Simulation summary

optB88-vdW//rev-vdW-DF2 run on reaction Ru(dmbd)(CO)3(g) + 15 H2O(g) → Ru(s) + 9 CO2(g) + 20 H2(g), dmbd: 2,3-dimethylbutadiene (remark: this method missed its lab check, putting depositions too far uphill) finished: ΔE_elec of reaction = 5.98 eV, ΔG_rxn (200 °C, each gas at 1 bar) = -4.04 eV, ΔG_rxn (300 °C, each gas at 1 bar) = -5.39 eV, ΔG_rxn (400 °C, each gas at 1 bar) = -6.80 eV
rev-vdW-DF2 run on reaction MoBr4(g) + 1/2 Si2H6(g) → Mo(s) + SiBr4(g) + 3/2 H2(g) (remark: this method missed its lab check, putting depositions too far uphill) finished: ΔE_elec of reaction = -2.23 eV, ΔG_rxn (200 °C, each gas at 1 bar) = -2.54 eV, ΔG_rxn (300 °C, each gas at 1 bar) = -2.59 eV, ΔG_rxn (400 °C, each gas at 1 bar) = -2.65 eV